Simulation summary

r2SCAN + transition-state theory with a kT/h prefactor gives a C dangling-bond center (C occupying an outermost-layer Si site, three back bonds to C) near the interface in model 4 of SiO2 on the (0001) and (000-1) faces of 4H-SiC (0.9 Å into the 4H-SiC from interface 1, the Si face, (0001), of 4H-SiC against SiO2, total charge 0, reaction: among the atoms of C• + NH3, a step that breaks Si-N and forms C-N) (remark: one path at one site in one model; a more direct path may be much lower; not checked against measurements) a log10 of the forward rate per second (at 125 °C) of 4.6 and a log10 of the forward rate per second (at 400 °C) of 8.2.
HSE06 + transition-state theory with a kT/h prefactor predicts that a pristine In–O bond near the a-SiO2/a-InGaZnO4 interface (structural model 2) (0.4 Å into the amorphous SiO2 from interface 1, total charge 0, reaction: among the atoms of In-O + HCl, a step that breaks In-O, In-O and In-O and forms In-O, In-O, In-Cl and Zn-O) (remark: one path at one site in one model; a more direct path may be much lower; an end point may not be fully relaxed; may include a change elsewhere in the stack; more than one step, with one saddle converged; not checked against measurements) has a log10 of the forward rate per second (at 125 °C) of 5.3 and a log10 of the forward rate per second (at 400 °C) of 8.7.